First-principles data

With DFT (r2SCAN), we obtain for CaH6Sr2 (P2_1/c, monoclinic) an atomic volume of 13.8 Å³ per atom. With DFT (r2SCAN), we obtain for Co2Pa (I4_1/amd, tetragonal) an atomic volume of 16.2 Å³ per atom. With DFT (r2SCAN), we obtain for V15WFe32Al16 (Im-3m) an atomic volume of 11.4 Å³ per atom. Calculations on Sr2ZnI6 (P-1) with r2SCAN+rVV10 yield an atomic volume of 41.0 Å³ per atom. With r2SCAN+rVV10, we obtain for Nb3S6Sb (P-1, triclinic) an atomic volume of 20.9 Å³ per atom. With DFT (r2SCAN), we obtain for BaO5Zn4 (Cmmm, orthorhombic) an atomic volume of 12.5 Å³ per atom. With r2SCAN+rVV10, we obtain for PbIn2Te4 (P4/nbm) an atomic volume of 34.3 Å³ per atom. With r2SCAN+rVV10, we obtain for Al3GaTe6 (C2/m, monoclinic) (NM calculation) an atomic volume of 30.8 Å³ per atom. Calculations on AgAu6Ba2 (I4/mmm, tetragonal) with DFT (r2SCAN) yield an atomic volume of 25.4 Å³ per atom. Calculations on AlSi6 (I4_1/amd, tetragonal) with DFT (r2SCAN) yield an atomic volume of 20.9 Å³ per atom. With r2SCAN+rVV10, we obtain for NPTe (P-1, triclinic) an atomic volume of 21.6 Å³ per atom. With DFT (r2SCAN), we obtain for GeMn2Sr (P4/nmm, tetragonal) an atomic volume of 21.8 Å³ per atom.